[the study of doping limits (r2SCAN+rVV10, against HSE06's band edges)] AgCuZnGeTe₄ in I4̄, #82: p-type Fermi-level pinning energy above the valence-band maximum = -0.02 eV, n-type doping limit below the CBM = 0.61 eV
[the study of doping limits (r2SCAN, against HSE06's band edges)] Zn3Sb2O8 in C2/c: p-type Fermi-level pinning energy above the valence-band maximum = 1.76 eV, n-type doping limit below the CBM = -0.99 eV
[the study of doping limits (r2SCAN, against HSE06's band edges)] Hg₃TeS₂ in Cc, #9: p-type Fermi-level pinning energy above the valence-band maximum = 0.06 eV
[the study of doping limits (r2SCAN, against HSE06's band edges)] ZnWO4 in P2/c: p-type Fermi-level pinning energy above the valence-band maximum = 1.57 eV, n-type doping limit below the CBM = 0.01 eV
[the study of doping limits (r2SCAN, against HSE06's band edges)] Al₂CS in Pna2₁, #33: p-type Fermi-level pinning energy above the valence-band maximum = 1.09 eV, n-type doping limit below the CBM = 0.34 eV, lower of the n-type and p-type doping limits = 0.34 eV
[the study of doping limits (r2SCAN, against HSE06's band edges)] Ga₂SnTe in I4̄2d, #122: p-type Fermi-level pinning energy above the valence-band maximum = -0.13 eV, n-type doping limit below the CBM = 0.05 eV
[the study of doping limits (r2SCAN, against HSE06's band edges)] BiScO₄ in I4₁md, #109: p-type Fermi-level pinning energy above the valence-band maximum = 1.32 eV, n-type doping limit below the CBM = -0.72 eV
[the study of doping limits (r2SCAN, against HSE06's band edges)] calcium pyrovanadate (Ca₂V₂O₇) in P1̄, #2: p-type Fermi-level pinning energy above the valence-band maximum = 1.73 eV
[the study of doping limits (r2SCAN, against HSE06's band edges)] cubic perovskite barium zirconium oxide: p-type Fermi-level pinning energy above the valence-band maximum = 0.88 eV
[the study of doping limits (r2SCAN, against HSE06's band edges)] CdIn4Sb4Se in Cm: p-type Fermi-level pinning energy above the valence-band maximum = -0.04 eV, n-type doping limit below the CBM = -0.47 eV
[the study of doping limits (r2SCAN+rVV10, against HSE06's band edges)] MgAl₂Se₄ in I4̄, #82: p-type Fermi-level pinning energy above the valence-band maximum = 1.08 eV, n-type doping limit below the CBM = 0.59 eV
[the study of doping limits (r2SCAN, against HSE06's band edges)] Ca₂ZnN₂ in I4/mmm, #139: p-type Fermi-level pinning energy above the valence-band maximum = 0.42 eV, n-type doping limit below the CBM = -0.93 eV
[the study of doping limits (r2SCAN+rVV10, against HSE06's band edges)] Ba₃Ir(CN)₃ in P6₃/m, #176: p-type Fermi-level pinning energy above the valence-band maximum = -0.07 eV
[the study of doping limits (r2SCAN, against HSE06's band edges)] CaLaAlO₄ in C2/m, #12: p-type Fermi-level pinning energy above the valence-band maximum = 1.40 eV, n-type doping limit below the CBM = 0.49 eV
[the study of doping limits (r2SCAN, against HSE06's band edges)] Mg2TeO5 in C2/c: p-type Fermi-level pinning energy above the valence-band maximum = 1.37 eV
[the study of doping limits (r2SCAN+rVV10, against HSE06's band edges)] magnesium carbodiimide (MgCN₂) in R3̄m, #166: p-type Fermi-level pinning energy above the valence-band maximum = 0.99 eV, n-type doping limit below the CBM = 0.74 eV, larger of the doping-limit offsets EC − E_lim(n) and E_lim(p) − EV = 0.99 eV